First-principles data

HSE06 gives a Si dangling bond (backed by three O) with added OH near the interface of SiO2 on Si0.5Ge0.5(001) strained to Si (3.2 Å deep in a-SiO2, measured from interface 2) (remark: one site in one model; shallow levels aren't counted; a lower structure may be missing) a stable charge from the valence band maximum to the conduction band minimum of Si0.5Ge0.5 of 0.00 e.